- tetragonal Ni3Cu [P4/mmm]: r2SCAN largest spin moment within a sphere 0.82 μB